First-principles data

AM05 gives NiCu$_{7}$ (Fm$\bar{3}$m) a formation energy per atom of 0.00 eV per atom.
r2SCAN+D3(BJ) predicts that SnZrF6 (R-3) has a static k value of 14.4.
GGA-PBEsol gives BeO (F-43m) (+3% biaxial strain in the (001) plane) a long-wavelength index of refraction (isotropic average) of 1.775 and an optical birefringence (extraordinary minus ordinary) of -0.008. In the lab, unstrained BeO (P63mc) shows a size of the birefringence of 0.014 (single crystal). In the lab, unstrained BeO (hexagonal, P63mc) shows a refractive index of 1.72 (at 589 nm).
GGA-PBEsol predicts that Pd$_{5}$Al$_{3}$ (Cmmm) has a density of states within about 0.2 eV of the Fermi energy of 0.380 states/eV per atom, a polycrystalline shear modulus in the Voigt-Reuss-Hill approximation of 54.06 GPa, a VRH-averaged elastic modulus E of 147.2 GPa, a Poisson's ratio (Hill) of 0.362, a polycrystalline longitudinal sound velocity of 5.265 km s⁻¹ and a shear sound speed (polycrystalline) of 2.449 km s⁻¹.
HSE06 gives Cs$_{5}$CuSbAs (R3m) a calculated VBM–CBM gap of 1.39 eV.
GGA-PBEsol predicts that NbTaAl10 (P312) has a formation energy per atom of -0.19 eV per atom.
GGA-PBEsol gives MoW$_{3}$O$_{6}$ (R3) a polycrystalline shear modulus in the Voigt-Reuss-Hill approximation of 184.1 GPa, a VRH-averaged elastic modulus E of 461.4 GPa, a maximum zone-centre phonon frequency ω$_{max}$ of the modelled cell of 726.9 1/cm, an energy relative to the composition-weighted average of Mo$_{2}$O$_{3}$ and W$_{2}$O$_{3}$ in their R$\bar{3}$c forms of -6.676 meV per atom, a Poisson's ratio (Hill) of 0.253 and a polycrystalline longitudinal sound velocity of 6.858 km s⁻¹.
GGA-PBEsol predicts that PtCu (Pmma) has a density of states within about 0.2 eV of the Fermi energy of 0.950 states/eV per atom and a mean carrier speed at the Fermi energy of 3.111 10⁵ m/s.
GGA-PBEsol predicts that IrPt2Ag (Pmmm) has a density of states within about 0.2 eV of the Fermi energy of 1.222 states/eV per atom, a mean carrier speed at the Fermi energy of 2.698 10⁵ m/s, a polycrystalline shear modulus in the Voigt-Reuss-Hill approximation of 86.38 GPa, a VRH-averaged elastic modulus E of 232.4 GPa, a Poisson's ratio (Hill) of 0.345 and a polycrystalline longitudinal sound velocity of 4.389 km s⁻¹.
GAM predicts that In$_{2}$PSb (C2/m) has a density of states within about 0.4 eV of the Fermi energy of 0.460 states/eV per atom.
HSE06 gives InGa$_{3}$P$_{2}$As$_{2}$ (R3m) a volume per atom of 22.9 Å3/atom.
r2SCAN+D3(BJ) predicts that MgPb$_{2}$I$_{6}$ (C2/m) (-1.5% [010] uniaxial strain) has a longest center-to-vertex distance in the Mg coordination polyhedron of 2.979 angstrom and a mean transverse strain ε$_{trans}$ of 0.395 %.
LDA gives Al$_{4}$AuCu (I422) (remark: doubtful: it includes the strain energy of another functional's geometry) a formation energy per atom of -0.22 eV per atom.
GGA-PBEsol predicts that Sr$_{2}$LuPO$_{6}$ (Fm$\bar{3}$m) (initial space group C2/m) has a calculated VBM–CBM gap of 4.93 eV.
SCAN+rVV10 gives mercuric silicofluoride (HgSiF$_{6}$) (R$\bar{3}$) a calculated E$_{g}$^dir of 3.840 eV.
MACE-MPA-0 (machine-learned potential) predicts that LaNi$_{4}$In (F$\bar{4}$3m) has a polycrystalline shear modulus in the Voigt-Reuss-Hill approximation of 45.54 GPa, a VRH-averaged elastic modulus E of 121.3 GPa, a C$_{11}$ of 166.1 GPa, a C$_{12}$ of 96.96 GPa, a C$_{44}$ of 54.79 GPa and a Poisson's ratio (Hill) of 0.332.
r2SCAN+rVV10 predicts that MgScCo$_{2}$Ni$_{2}$ (Imm2) has a formation energy per atom of -0.25 eV per atom.
HSE06 predicts that Ga$_{4}$SnSb$_{2}$Te (I$\bar{4}$2m) has a calculated E$_{g}$^dir of 0.656 eV.
LDA predicts that Pb$_{4}$SiGe$_{5}$ (Cm) has a formation energy per atom of 0.19 eV per atom.
TM gives ScCuPb (F$\bar{4}$3m) a density of states within about 0.2 eV of the Fermi energy of 0.182 states/eV per atom and a mean carrier speed at the Fermi energy of 4.253 10⁵ m/s.
optB88-vdW gives SrAuCuSi$_{2}$ (I$\bar{4}$m2) a volume per atom of 19.0 Å3/atom.
MACE-MPA-0 (machine-learned potential) gives Ca$_{3}$SeTe$_{2}$ (P$\bar{3}$m1) (remark: without LO-TO splitting) a highest Γ-point phonon frequency of 219 1/cm.
SevenNet-0 (machine-learned potential) predicts that Hf$_{2}$AgNi (Amm2) has a volume per atom of 18.2 Å3/atom.
MACE-MPA-0 (machine-learned potential) gives Ca$_{2}$AsSb$_{2}$ (Immm) a lowest zone-centre optic mode frequency (negative when imaginary) of 63.16 1/cm.
r²SCAN gives SrIrGe2 (R-3m) a volume per atom of 21.2 Å3/atom.
GGA-PBEsol predicts that HfRh$_{2}$Cu (P4/mmm) has a bulk modulus B$_{0}$ of 215 GPa.
HSE06+D3 gives seleninyl difluoride (SeOF$_{2}$) (P2$_{1}$/m) (at 2 GPa) a calculated VBM–CBM gap of 5.52 eV.
PBEsol+SOC predicts that Ti (Pm-3n) has a magnetic moment of 0.57 μ_B/atom.
r²SCAN predicts that SbCu (P6$_{3}$/mmc) has a density ρ of 7.984 g/cm^3, an average nearest-neighbor distance of 2.637 angstrom, an a-axis lattice constant of 4.181 angstrom, a unit-cell parameter c of 5.092 angstrom and an average nearest-neighbor distance at the 6-coordinate Sb site of 2.729 angstrom. In experiments on it, a = 3.874, c = 5.193 Å (NiAs type, 298 K).
HSE06 gives NiAs-type beryllium selenide a calculated E$_{g}$^dir of 3.347 eV. Experimentally, BeSe (zincblende, F-43m) has a smallest direct gap of 5.5 eV (direct gap at zone centre).
HISS predicts that AgHg2InSe4 (I-42m) (-2% biaxial strain in the (001) plane) has a calculated E$_{g}$^dir of 0.777 eV, a strain energy E$_{s}$ of 3.839 meV per atom and a direction-averaged in-plane stress σ$_{ip}$ (positive for tension) of -1.128 GPa.
GGA-PBEsol predicts that Ba2ZnSeO6 (Fm-3m) (remark: without LO-TO splitting) has a highest Γ-point phonon frequency of 612 1/cm.